DFT results

Task: estimate the DFT (r2SCAN) result for Sr6Bi2O11 (space group P1, No. 1).
Answer: nearest neighbours (Bi–O) 2.02 Å and nearest neighbours (Sr–O) 2.38 Å

Q: What does DFT (r2SCAN) give for Mg5CdS6 (space group C2/m, No. 12)?
A: The nearest neighbours (Mg–S) is 2.56 Å and the nearest neighbours (Cd–S) is 2.68 Å.

Task: estimate the r2SCAN+rVV10 result for MgHgTe2 (space group I-42d, No. 122).
Answer: nearest neighbours (Mg–Te) 2.78 Å and nearest neighbours (Hg–Te) 2.83 Å

Q: What does DFT (r2SCAN) give for AuScS2 (space group R-3m, No. 166)?
A: The nearest neighbours (Au–S) is 2.29 Å and the nearest neighbours (Sc–S) is 2.58 Å.

Task: estimate the DFT (r2SCAN) result for YbRh2Ge2 (space group I4/mmm).
Answer: nearest neighbours (Rh–Ge) 2.44 Å and nearest neighbours (Yb–Ge) 3.18 Å

Q: What does DFT (r2SCAN) give for SrRuIrO6 (space group P312, No. 149)?
A: The nearest neighbours (Ru–O) is 1.94 Å, the nearest neighbours (Ir–O) is 1.95 Å and the nearest neighbours (Sr–O) is 2.54 Å.

Q: What does r2SCAN+U give for cryolite-type sodium hexafluoromanganate(III)?
A: The nearest neighbours (Mn–F) is 1.86 Å and the nearest neighbours (Na–F) is 2.23 Å.

Q: What does DFT (r2SCAN) give for BaSrSi4O4N4 (space group P1, No. 1)?
A: The nearest neighbours (Si–O) is 1.61 Å, the nearest neighbours (Si–N) is 1.73 Å, the nearest neighbours (Sr–O) is 2.51 Å and the nearest neighbours (Ba–O) is 2.59 Å.

Task: estimate the DFT (r2SCAN) result for Ba2Mg3F10 (space group C2/m).
Answer: nearest neighbours (Mg–F) 1.93 Å and nearest neighbours (Ba–F) 2.60 Å

Q: What does DFT (r2SCAN) give for LiNd2OsO6 (space group P21/c)?
A: The nearest neighbours (Os–O) is 1.96 Å, the nearest neighbours (Li–O) is 2.06 Å and the nearest neighbours (Nd–O) is 2.36 Å.

Q: What does DFT (r2SCAN) give for FeMo3S4 (space group P-1, No. 2)?
A: The nearest neighbours (Fe–S) is 2.36 Å and the nearest neighbours (Mo–S) is 2.41 Å.

Q: What does r2SCAN+rVV10 give for BaAg4Te3 (space group P4/mmm, No. 123)?
A: The nearest neighbours (Ag–Te) is 2.88 Å and the nearest neighbours (Ba–Te) is 3.63 Å.

Q: What does r2SCAN+rVV10 give for Ba4BiAsO (space group I4mm, No. 107)?
A: The nearest neighbours (Ba–O) is 2.56 Å, the nearest neighbours (Ba–As) is 3.26 Å and the nearest neighbours (Ba–Bi) is 3.59 Å.

Q: What does r2SCAN+U give for Ba2MoO4 (space group Immm, No. 71)?
A: The nearest neighbours (Mo–O) is 1.99 Å and the nearest neighbours (Ba–O) is 2.67 Å.

Task: estimate the r2SCAN+rVV10 result for MgZnTe2 (space group P-4m2, No. 115).
Answer: nearest neighbours (Zn–Te) 2.66 Å and nearest neighbours (Mg–Te) 2.77 Å

Task: estimate the r2SCAN+rVV10 result for NaTaCl6 (space group P21/c).
Answer: nearest neighbours (Ta–Cl) 2.27 Å and nearest neighbours (Na–Cl) 2.75 Å